Calculated properties

A neutral silicon-on-magnesium antisite in akimotoite (MgO3Si) (relative to the pure elements, supercell of 40 atoms) was studied in PBE+D3 (remark: doubtful: it includes the strain energy of another functional's geometry), where its defect formation enthalpy ΔHf equals 6.27 eV.
Al2AsGaP2 (space group P1) was studied in HSE06@PBE, where its calculated largest gap near EF equals 2.330 eV and its calculated HOMO-LUMO energy gap ΔEHL equals 2.330 eV.
Within MACE-MPA-0 (machine-learned potential), ordered Cd0.4Hg0.6Se0.2Te0.8 (space group Imm2) is found to have a GH of 13.18 GPa, a Hill-averaged Young's modulus of 35.18 GPa, an isotropic Poisson ratio (VRH) of 0.335, a vL (polycrystal) of 2.840 km s⁻¹, a S-wave velocity of the polycrystalline material of 1.416 km s⁻¹ and a Debye temperature derived from elastic moduli of 143.5 K.
The (110) face of zinc-blende BP (space group F-43m) (t_film = 16.0 Å) was studied in HSE06, where its calculated E_gap equals 1.16 eV. In experiments on bulk BP (adamantine, F-43m), the band gap is 2.0 eV (300 K).
Within PBEsol, the (110) face of Cr5W2 (space group C2/m) (t_film = 12.0 Å) (remark: doubtful) is found to have an electronic DOS in a window of about ±0.2 eV centered on the Fermi energy of 0.925 states/eV per atom.
The (11-20) face of ordered TiPtGe0.5Si0.5 (space group R3m) (t_film = 8.3 Å) was studied in PBEsol, where its E_surf equals 2.22 J/m^2.
The (001) face of galena (PbS) (space group Fm-3m) (t_film = 14.9 Å) was studied in PBE, where its calculated smallest direct gap equals 0.845 eV. Experimentally, bulk PbS (rocksalt, Fm-3m) has a smallest direct gap of 0.41 eV (300 K).
Ge6SiC3 (space group Cm) was studied in PBE+D3(BJ) (remark: doubtful: it includes the strain energy of another functional's geometry), where its E_f equals 0.44 eV per atom.
The (0001) face of In3Ni2 (space group P-3m1) (t_film = 5.3 Å) was studied in PBE (remark: doubtful: it includes the strain energy of another functional's geometry), where its E_surf equals 1.03 J/m^2.
Within LDA, the (11-20) face of AuInTe2 (space group P3m1) (t_film = 6.9 Å) is found to have a calculated smallest direct gap of 0.834 eV.
Within HSE06@PBE, a free-standing 2D crystal of 2H-Te2W (4L) is found to have an ionization energy of 4.75 eV.
STe2Y2 (space group Amm2) was studied in r2SCAN, where its mean atomic volume equals 34.0 Å³ per atom.